formula & case & functional & restoring force F acting on the recoiling Ga atom at 11.44 fs [eV/Å] & restoring force F acting on the recoiling Ga atom at 22.7 fs [eV/Å] & restoring force F acting on the recoiling Ga atom at 35.57 fs [eV/Å] & restoring force F acting on the recoiling Ga atom at 49.97 fs [eV/Å] & restoring force F acting on the recoiling Ga atom at 66.08 fs [eV/Å] & restoring force F acting on the recoiling Ga atom at 85.73 fs [eV/Å] \\
\hline
adsorbate-free GaN(10-10) & recoil ejection of Ga from the surface, cell 0.99 nm², 0 K, Ga lying 0.26 Å below the highest atom (3 Ga-N bonds to the surface) recoiling with 10.73 eV at 25° from the outward normal, azimuth random and open, single trajectory & r²SCAN molecular dynamics & 3.48 & 3.35 & 1.46 & 1.90 & 1.50 & 1.15 \\